At the HSE06 level, MnIrAsO6 (P-31c) shows a calculated bandgap of 0.56 eV.
At the r²SCAN level, Ca10V6O25 (P-6) shows a volume of 14.3 Å^3/atom.
According to r²SCAN, La5AgAu4 (P4/mmm) has an ε2^inter(3 eV) of 4.3 and an ε2^inter(5 eV) of 9.2.
At the r²SCAN level, Au6SiBi2 (Fm-3m) shows an unscreened plasma energy of the conduction electrons of 6.97 eV, an energy of the lowest-lying plasmon of 11.53 eV, a −ε′/ε″ (633 nm) of 0.46, a solar absorptivity of the opaque material of 28 %, a VLT (10 nm film) of 19 % and an avg. Im ε_inter for λ from 800 to 2500 nm of 31.
According to r²SCAN, Ba3Rh2Zn4 (C2/m) has a Re εr at 633 nm wavelength of -2.7 and an imaginary part of the dielectric constant at a wavelength of 633 nm of 18.
At the r²SCAN level, Na2ZrGe2O7 (P-1) shows an electron mass 18° off the ab-plane normal of 0.46 m_e, an effective electron mass at 16° to the a direction of 0.50 m_e and a me* at 19° from b of 0.55 m_e.
At the r²SCAN level, Ni3S2 (R32) shows an ε2^inter(3 eV) of 7.3 and an ε2^inter(5 eV) of 4.1.
According to r²SCAN, Zr2Zn2C (R-3m) has a volume of 16.6 Å^3/atom.
At the HSE06 level, spodumene (LiAlSi2O6) shows a calculated bandgap of 7.54 eV.
At the r²SCAN level, Rb2SF6 (Fm-3m) shows a minimum sulfur–fluorine bond distance d_min of 1.86 Å and a minimum rubidium–fluorine bond distance d_min of 3.02 Å.
At the r²SCAN level, Y2NiPt3Ge4 (P-4m2) shows a D(EF) of 0.59 per eV per atom.
According to r²SCAN, TiCd (P4/nmm) has an avg. Bader charge (Ti) of 0.43 e and an avg. Bader charge (Cd) of -0.40 e.
According to r²SCAN, FePd5Ag2 (I4/mmm) has a ΔEf of -0.11 eV/atom.
At the r²SCAN level, DyAl (Pbcm) shows an intraband plasma frequency of 2.28 eV, a root-mean-square Fermi velocity of 2.94 ×10⁵ m/s, a ρλ of 30.5 ×10⁻¹⁶ Ω m², a smallest principal plasma frequency of 1.61 eV, a largest principal value of ωp of 2.92 eV and a ρ0λ along the best axis of 20.1 ×10⁻¹⁶ Ω m².
According to r²SCAN, BaGa4Sb2O12 (I4/m) has a band gap pressure coefficient of 54.4 meV/GPa, a calculated band-gap deformation potential dE_g/d ln V of -8.10 eV, a calculated logarithmic volume derivative of the minimum direct bandgap of -8.10 eV and a K of 149 GPa.
At the r²SCAN level, MgIr6Al5 (Immm) shows an Ir 5d partial density of states at the Fermi level per eV per Ir atom of 0.12 and an Al 3p partial density of states at the Fermi level per eV per Al atom of 0.060.
At the r²SCAN level, RbMnPaN3 (P2_1/m) shows a separation of the two highest valence bands in the VBM spin channel of 0.06 eV.
At the r²SCAN + SOC level, HgZr2I4 (C2/m) shows a hole-band spin splitting of 0.00 meV, a spin-splitting parameter α of the valence band of 0.00 eV Å, a conduction-band spin splitting Δc of 0.00 meV and a conduction-band spin-splitting coefficient α of 0.00 eV Å.
According to r²SCAN+U, Gd2V2O7 (C2) has a per-atom electron population of the occupied Gd(5d) states of 1.1, a barycentre of the filled part of the Gd 5d band referenced to the valence band edge Ev of -5.01 eV, a per-atom electron population of the occupied Gd(4f) states of 7.1, a barycentre of the filled part of the Gd 4f band referenced to the valence band edge Ev of -4.42 eV, a per-atom electron population of the occupied V(3d) states of 3.0 and a barycentre of the filled part of the V 3d band referenced to the valence band edge Ev of -4.27 eV.
At the r²SCAN level, CoNi (P-6m2) shows a logarithmic volume derivative of the magnetic moment of 0.42 and a K of 227 GPa.
At the r²SCAN+rVV10 level, Cs8Sb2S (Immm) shows a S quadrupolar coupling constant CQ (absolute value) of 5.42 MHz and a S NQR frequency ν_NQR (highest line) of 2.73 MHz.
At the r²SCAN+rVV10 level, Hg2MnTa2Se6 (C2/m) shows a net spin moment of 0.00 μB/atom.
According to r²SCAN, Tl3Cr2PaS6 (C2/m) has a modulus of the Cr atomic spin moment with SO coupling of 2.81 Bohr magnetons and a modulus of the Pa atomic spin moment with SO coupling of 0.17 Bohr magnetons.
According to HSE06, LaAcAs2 (R-3m) has a calculated bandgap of 0.20 eV.